According to r2SCANh, PtNiS$_{2}$ (Pmna) has a formation energy per atom of -0.58 eV per atom.
At the r2SCAN+rVV10 level, the (11-1) surface of Cd2In6Sn2AsP9 (P2) (remark: may be polar) shows a γ$_{surf}$ of 0.90 J m-2.
According to r2SCAN+rVV10, ordered SiTe$_{0.5}$S$_{1.5}$ (C2) has a bulk elastic modulus of 29 GPa.
According to revTPSS, manganese monoboride (Cmcm) has a ρ$_{calc}$ of 6.70 g cm⁻³ and a density of states at the Fermi level of 0.43 per eV per atom. When MnB (Pnma) is measured, the density is 6.2 g/cm³ (288 K).
At the DFT (r2SCAN) level, AlGa$_{2}$Li$_{4}$ (R-3m) shows a ρ$_{calc}$ of 3.02 g cm⁻³, an energy above the convex hull of competing phases of 59 meV atom⁻¹, an atomisation energy per atom of 2.48 eV per atom and a density of states at the Fermi level of 0.23 per eV per atom.
At the r2SCAN+rVV10 level, NaNO (C2/m) shows a magnetic moment of 0.00 μ_B/atom.
At the DFT (PBEsol) level, AlGe2Si2As (Pmn21) (temperature: 300) shows a lattice thermal conductivity along the most conductive direction at 300 K from the Boltzmann transport equation with PBEsol of 66.17 W/m·K, a κ$_{l}$,avg (300 K, isotopically pure, BTE, PBEsol) of 59.46 W/m·K, a τ$_{4ph}$⁻¹/τ$_{tot}$⁻¹ of heat-carrying modes (300 K, BTE, PBEsol) of 14.4 %, a PBEsol BTE phonon MFP at 50% thermal conductivity accumulation at 300 K of 591.0 nm, an a-axis lattice thermal conductivity at 300 K (BTE, PBEsol) of 66.17 W/m·K and a κ$_{L}$ along b at 300 K (BTE, PBEsol) of 42.40 W/m·K.
At the DFT (r2SCAN) level, LaPb$_{4}$NaSe$_{6}$ (I4$_{1}$/amd) shows a mean atomic volume of 29.2 Å3/atom.
At the r2SCAN+rVV10 level, a (10-1) slab of LaNa$_{2}$SbS$_{4}$ (C2) shows a γ$_{surf}$ of 0.62 J m-2.
According to DFT (r2SCAN), InBiTe$_{2}$ (R3m) has a formation energy per atom of -0.25 eV per atom.
At the DFT (r2SCAN) level, ThBeSi (P63/mmc) shows a ρ$_{calc}$ of 7.81 g cm⁻³, an energy above the convex hull of competing phases of -123 meV atom⁻¹, an atomisation energy per atom of 5.49 eV per atom and a density of states at the Fermi level of 0.19 per eV per atom.
According to r2SCAN+U, CuCaO$_{2}$ (P4/mmm) has a ρ$_{calc}$ of 4.82 g cm⁻³ and an energy above the convex hull of competing phases of 13 meV atom⁻¹.
According to DFT (r2SCAN), Li2CuTaSe4 (P-42m) has a magnetic moment of 0.00 μ_B/atom.
At the hybrid DFT (HSE06) level, Ir$_{3}$RhS$_{6}$ (R3) shows a magnetic moment of 0.00 μ_B/atom.
At the DFT (r2SCAN) level, ScAl2 (P63/mmc) shows a ρ$_{calc}$ of 3.05 g cm⁻³, an energy above the convex hull of competing phases of 6 meV atom⁻¹, an atomisation energy per atom of 4.26 eV per atom and a density of states at the Fermi level of 0.56 per eV per atom. In experiments on ScAl2 (Fd-3m), the density is 3.017 g/cm³ (X-ray density).
At the hybrid DFT (HSE06) level, Be$_{3}$ZnSe$_{4}$ (P-43m) (temperature: 300) shows a largest eigenvalue of the κ$_{l}$ tensor at 300 K (HSE06 + BTE) of 29.30 W/m·K, an average isotopically pure lattice thermal conductivity at 300 K (BTE, HSE06) of 33.97 W/m·K, a four-phonon scattering fraction for heat-carrying phonons at 300 K (BTE, HSE06) of 6.3 %, a Λ$_{50}$ at 300 K (phonon BTE, HSE06) of 176.3 nm, an a-axis lattice thermal conductivity at 300 K (BTE, HSE06) of 29.30 W/m·K and a HSE06-BTE κ$_{l}$ ∥ b at 300 K of 29.30 W/m·K.
According to DFT (r2SCAN), moganite (SiO2) (C2/c) has a ρ$_{calc}$ of 2.63 g cm⁻³, an energy above the convex hull of competing phases of -388 meV atom⁻¹ and an atomisation energy per atom of 6.47 eV per atom. In the lab, SiO2 (α) shows a cohesive energy of 1851 kJ/mol (0 K, from formation enthalpies). In the lab, SiO2 (γ-tridymite (orthorhombic)) shows a density of 2.26 g/cm³ (293 K).
According to DFT (PBEsol), MgGe (P4/mmm) has a bulk elastic modulus of 60 GPa.
At the r2SCAN's bands fitted to HSE06's (with spin-orbit coupling) level, NbTaRaSe$_{4}$ (Pbcm) (temperature: 600, bands: hse06, carriers: holes, doping: 19) shows an E$_{g}$ of the adopted band structure in HSE06 with spin-orbit interaction of 0.78 eV.
According to r2SCAN+rVV10, Zn$_{2}$Hg$_{2}$BaS$_{5}$ (P222$_{1}$) has a modulus of rigidity of 24 GPa and a Young's modulus (Y) of 63 GPa.
At the DFT (r2SCAN) level, Rh$_{2}$MgS$_{4}$ (Fd-3m) shows a magnetic moment of 0.00 μ_B/atom.
According to r2SCAN+rVV10, Ca2ZnSb2 (Pm) has a magnetic moment of 0.00 μ_B/atom.
According to DFT (r2SCAN), WAl$_{6}$O$_{12}$ (R-3) has a modulus of rigidity of 42 GPa and a Young's modulus (Y) of 109 GPa.
According to DFT (r2SCAN), Pd$_{3}$MgO$_{7}$ (R-3) has a calculated energy gap of 1.56 eV.
At the hybrid DFT (HSE06) level, InLiSeS (F-43m) shows a calculated energy gap of 1.97 eV.
According to DFT (PBEsol), Y3CS (C2) has a magnetic moment of 0.00 μ_B/atom.
According to DFT (r2SCAN), a (100) slab of Sc$_{3}$GeB (Pm-3m) has a γ$_{surf}$ of 1.37 J m-2.
At the r2SCAN+rVV10 level, a (100) slab of GaHg$_{2}$CuTe$_{4}$ (P-42m) shows a γ$_{surf}$ of 0.47 J m-2.
At the r2SCAN+rVV10 level, CuCsSiTe$_{3}$ (C222$_{1}$) shows a magnetic moment of 0.00 μ_B/atom.
At the DFT (r2SCAN) level, SnSi2O6 (C2/c) shows a mean atomic volume of 12.1 Å3/atom.
According to r2SCAN+U, Mo$_{2}$NaKO$_{4}$ (R-3m) has a lowest Γ-point optical phonon frequency across both magnetic orders of 69 cm⁻¹ and a spin-phonon shift at the Brillouin zone centre of 19 cm⁻¹.
According to r2SCAN, quasi-harmonic to first order, BeMgO$_{2}$ (I-42d) has an α$_{V}$/3 at 300 K (r2SCAN) of 4.8 ×10⁻⁶ K⁻¹, a mean α$_{L}$ (r²SCAN, 300–1000 K) of 7.6 ×10⁻⁶ K⁻¹, a r2SCAN-calculated mean Grüneisen constant at 300 K of 0.78 and a constant-volume thermal pressure coefficient at 300 K from the r2SCAN functional of 2.26 MPa/K.